Formula, Symmetry, Functional, Remark, net magnetic moment μ [μ_B/atom]
CuSO4, "P-1, no. 2", r²SCAN+U+rVV10, -, 0.00
NaB6, "Pm-3m, no. 221", r²SCAN, -, 0.00
Cd2HgNa2Te4, "C2/c, no. 15", r²SCAN, -, 0.00
Li3Cu2Al5S10, P21, r²SCAN, -, 0.00
Rb9Mg3H14F, I4/mcm, r²SCAN, -, 0.00
RaNbO3, Pm-3m, r²SCAN, -, 0.00
AlCuSi2P4, "I-4, no. 82", r²SCAN+rVV10, -, 0.00
Ni8Cu6Zn, P-3m1, r²SCAN, the magnetic order is undecided, 0.00
Al10BeZn6GeO24, "C2, no. 5", r²SCAN, -, 0.00
SrHfPd2, P4/mmm, r²SCAN, -, 0.00
Ba4P2S, "Pnma, no. 62", r²SCAN+rVV10, -, 0.00
MnKSe2, "I-4m2, no. 119", r²SCAN, -, 1.00
Ta2Sn4Hf2O13, "P1, no. 1", r²SCAN, -, 0.00
CsTa28Nb16Bi8, P4/mmm, r²SCAN, -, 0.00
AlInLa2O6, "P2_1/c, no. 14", HSE, -, 0.00
Co2GeSb3, "Pm, no. 6", r²SCAN, the magnetic order is undecided, 0.00
Cr3Gd2O12, "Pba2, no. 32", r²SCAN, the magnetic order is undecided, 0.00
SnAg10Pt5, "R-3m, no. 166", r²SCAN, -, 0.00
MgAu2SnO4, Pnnm, HSE, -, 0.00
Y2O5, "P1, no. 1", r²SCAN+rVV10, -, 0.00
FeNi23Zn6O30, "Cm, no. 8", r²SCAN+U, -, 0.03
Sr4O3F2, "R-3m, no. 166", r²SCAN, -, 0.00
Pt3AgSn4, P63/mmc, BEEF-vdW, -, 0.00
GaNi5Co4, "Cmmm, no. 65", r²SCAN, -, 1.00